{"compound": "CoSn", "space_group": "P6/mmm", "system": "[0001](11-20) slip, interlayer distance across the slip plane: 1.31 Å", "method": "RPBE on r2SCAN geometries", "remark": "not checked against measurements; a lower, probably false magnetic state was set aside", "unstable stacking fault energy γ_usf with relaxation only normal to the slip plane [mJ/m²]": 1839}